orthorhombic ordered Ge0.5Si0.5AsCl (No. 25) | r2SCAN+D3(BJ) | atomic volume: 25.4 Å3/atom
rock-salt rubidium chloride (No. 225) | r²SCAN | average ε_∞: 2.243 | long-wavelength index of refraction (isotropic average): 1.498 | optical birefringence (extraordinary minus ordinary): 0.000 [lab value: electronic permittivity = 2.19 (rock-salt, square of optical refractive index), refractive index = 1.51 (at 589 nm, 6-coordinate polymorph)]
Pb2AlTaO6 (P4/mmm) | LAK | harmonic mean of the directional hole effective masses: 0.559 mₑ
Hf2Mo (P-3m1), at 1 GPa | PBEsol | electronic density of states near the Fermi level (within about 0.2 eV): 1.132 states/eV per atom
orthorhombic ordered Ba0.5Sr0.5ZrO3 (No. 38), uniaxially strained by -2.4% along [001] | PBEsol | computed minimum direct band gap: 3.297 eV
orthorhombic FeOF (iron(III) oxyfluoride) (No. 31), under biaxial strain of -3.6% in the (001) plane, other dimensions fixed | r²SCAN | mean distance to the closest neighbouring atom: 1.896 Å | shortest bond length from O to its first coordination sphere: 1.819 Å | maximum distance from O to its first-shell neighbors: 1.874 Å
rhombohedral PbGeO3 (lead metagermanate) (No. 155) | PBE | effective mass of electrons: 0.58 mₑ
cubic Ag2NiSn (No. 216), uniaxially strained by -0.5% along [001] | PBEsol | mass density: 10.17 g cm⁻³ | mean distance to the closest neighbouring atom: 2.752 Å | shortest bond length from Sn to its first coordination sphere: 2.752 Å | maximum distance from Sn to its first-shell neighbors: 2.752 Å | mean lateral strain ε_lat: 0.234 %
monoclinic ordered ZnScAl0.5Ga0.5O4 (No. 6) | MACE-MPA-0 (machine-learned potential) | formation energy per atom: -2.68 eV per atom
HfSeTe, free-standing 2D crystal | r²SCAN | CBM depth below vacuum: 4.71 eV
cubic NiGe (nickel monogermanide) (No. 216) | SCAN | electronic density of states near the Fermi level (within about 0.2 eV): 0.521 states/eV per atom | Fermi velocity averaged over the Fermi surface: 7.951 10⁵ m/s
rhombohedral ordered In0.5Ga0.5Se (No. 160) | PBE+D3 | computed minimum direct band gap: 0.325 eV
trigonal HfC (hafnium(IV) carbide) (No. 156) | LDA | electronic density of states near the Fermi level (within about 0.2 eV): 0.336 states/eV per atom
orthorhombic Ga2InSb3 (No. 36) | PBEsol | formation energy per atom: -0.09 eV per atom
trigonal ordered In0.5Al0.5N (No. 156) | PBE | computed minimum direct band gap: 0.618 eV [lab value: In0.5Al0.5N (alloy, wurtzite, P63mc): optical gap = 2.56 eV (film, sputtered on sapphire, degenerate n-type 10^20-10^21 cm-3, Burstein-Moss shifted)]
tetragonal Si2Sn (No. 139) | r2SCAN+D3(BJ) | electronic density of states near the Fermi level (within about 0.2 eV): 0.438 states/eV per atom | Fermi velocity averaged over the Fermi surface: 13.01 10⁵ m/s | energy difference ΔE with respect to the I41/amd phase: 175.2 meV/atom